crystal & symmetry & system & theory & remark & result \\
\hline
Ga3P2As & P3m1 & - & r2SCAN & - & atomic volume 21 Å³ per atom \\
CuGaSeTe & Cc & - & r2SCAN & - & lowest Γ-point phonon frequency excluding acoustic modes (imaginary reported as negative) 55.29 cm⁻¹ \\
Bi3In4SbS4 & P1 & - & evGW0@r²SCAN & - & calculated electronic band gap 1.5 eV \\
Ti5NbC3N3 & P3m1 & - & optB88-vdW & doubtful: it includes the strain energy of another functional's geometry & E_form -1.4 eV atom⁻¹ \\
AlCuCoHf & Pmm2 & keeping the TiCoCuAl lattice & PBEsol+DMFT & doubtful: differences from other cells or methods may come from unequal k-meshes, smearings or other settings & mass enhancement m*/m 1.195 \\
Ga4In2PSb5 & P3m1 & - & SG4 & - & compression modulus 50 GPa \\
AuZnCa2N & P4/mmm & - & PBEsol & - & atomic volume 18 Å³ per atom \\
BiSbAlS4Br & Cm & - & HSE06+D3(BJ) & without LO-TO splitting & highest optical phonon frequency at Γ 378 cm⁻¹ \\
MgLa2TiO6 & R-3 & - & r2SCAN & - & lowest Γ-point phonon frequency excluding acoustic modes (imaginary reported as negative) -28.28 cm⁻¹ \\
La4AsPI4 & C2/m & - & rVV10 & - & near-Fermi-level density of states (DOS, window half-width ≈ 0.2 eV) 0.389 states/eV per atom \\
SnZn6Nb & P4/mmm & - & optB88-vdW & - & E_form 0.0 eV atom⁻¹ \\
Al3CoRu2Ti3 & P-62m & - & MACE-MPA-0 (machine-learned potential) & - & stiffness matrix element C44 64.73 GPa; Poisson's ratio (Hill) 0.356; polycrystalline longitudinal sound velocity 5.791 km/s; transverse elastic wave velocity in the polycrystal 2.738 km/s; θD from elastic constants 375.6 K \\
Pb4Sb2O & I4/mmm & - & HSE06 & - & atomic volume 28 Å³ per atom \\
SnCa6O8 & Fm-3m & - & PBEsol & - & calculated electronic band gap 3.3 eV \\
ThCaI6 & C2/m & - & rev-vdW-DF2 & doubtful: it includes the strain energy of another functional's geometry & E_form -1.7 eV atom⁻¹ \\
Al4In2P3Sb3 & P3m1 & - & PBEsol & - & calculated lowest direct band-gap energy E_dir 0.324 eV \\
NiZr2P & Amm2 & - & r²SCAN+rVV10 & - & atomic volume 17 Å³ per atom \\
Bi2SSe2 & C2/m & - & r²SCAN+D3(BJ) & - & mass density 6.938 g cm⁻³; average nearest-neighbor distance 2.736 angstrom; unit-cell edge length a 14.59 angstrom; b-axis lattice constant 4.074 angstrom; cell length c 9.864 angstrom; angle between the a and c axes of the conventional cell 96.73 ° \\
LaRb3Cl6 & R-3 & - & HISS & doubtful & orientationally averaged effective hole mass (harmonic average) 4.695 m0 \\
B2Al4P3As3 & P3m1 & - & r²SCANh & - & calculated electronic band gap 1.2 eV \\
Mg2Ba2As2O & I4/mmm & - & HSE06 & - & E_form -1.5 eV atom⁻¹ \\
MnCa2TeO6 & Fm-3m & - & PBEsol & not the ground state & lowest Γ-point phonon frequency excluding acoustic modes (imaginary reported as negative) -224.7 cm⁻¹ \\
ScAsO3 & R3m & - & TM & - & E_form -2.4 eV atom⁻¹ \\
A15 PtCr3 & - & - & PBEsol & without LO-TO splitting & highest optical phonon frequency at Γ 258 cm⁻¹ \\